Calculated properties

hexagonal SmMgSi [P-62m] by r2SCAN -> energy of the cheapest swap of two unlike atoms 1.58 eV